Calculations on Mn5Si [Cmmm] with GGA-PBEsol (remark: without LO-TO splitting) yield a highest zone-center phonon of 389 cm⁻¹. With PET-OMAD-S (machine-learned potential), we obtain for CNTaTi [R-3m] a shear modulus (Hill average) of 164.8 GPa, a Young's modulus (Hill average) of 412.0 GPa, an elastic constant C11 of 480.2 GPa, an elastic constant C12 of 155.6 GPa, an elastic constant C13 of 187.1 GPa and an elastic constant C33 of 451.4 GPa. Measurements on GaP0.8As0.2 (alloy, F-43m) find a smallest direct gap of 2.44 eV (polycrystal, 1e+17 carriers per cm³, 300 K, electroreflectance). With revTPSS, we obtain for Ga5P4As [Imm2] a calculated smallest direct gap of 1.518 eV. Calculations on Cu5Os [Cmmm] with MACE-MPA-0 (machine-learned potential) (remark: without LO-TO splitting) yield a highest zone-center phonon of 226 cm⁻¹. With optPBE-vdW, we obtain for Ta3Cr [P4/mmm] a lowest optical phonon at the zone centre (negative if imaginary) of 88.90 cm⁻¹. Calculations on Lu2NiZn [Fm-3m] with HSE06 yield a calculated band gap of 0.00 eV. Calculations on GeP4PbZn2 [I-4] with r²SCAN yield a formation energy of -0.18 eV per atom. With PBEsol+D3(BJ), we obtain for rock-salt CdS [Fm-3m] (-1% uniaxial strain along [111]) an energy relative to the unstrained cell of 0.610 meV/atom and a uniaxial stress, positive in tension of -0.915 GPa. Calculations on Al2S2Se [C2/m] with r2SCAN+D3(BJ) yield a mean distance from Se to its 3 nearest neighbours of 2.494 Å. Calculations on IrMo2Pd5 [Amm2] with r²SCAN yield a density of states within about 0.4 eV of the Fermi level of 0.774 states/eV per atom, a highest zone-centre vibration of the computed cell of 230.6 cm⁻¹ and an energy of mixing from MoIr3 and MoPd3 in the P63/mmc structure of 10.59 meV/atom. With SOGGA, we obtain for Hf2SnPbO8 [C2] (remark: doubtful: it includes the strain energy of another functional's geometry) a formation energy of -2.41 eV per atom. Calculations on Cs2K2ZnSb2 [R-3m] with SOGGA yield a bulk modulus of 12 GPa. With AM05, we obtain for AuCuHgS4Sn [I-4] a volume of 22.4 Å³ per atom. With AM05, we obtain for AgOP2Sc2 [C2/m] (on the lattice of La2AgP2O) a calculated band gap of 0.40 eV. With HSE06, we obtain for BiNY2 [P4/nmm] (-1% biaxial strain in the (110) plane) a lowest optical phonon at the zone centre (negative if imaginary) of 51.08 cm⁻¹. With r²SCAN, we obtain for full-Heusler InNi2Sc a volume of 15.0 Å³ per atom.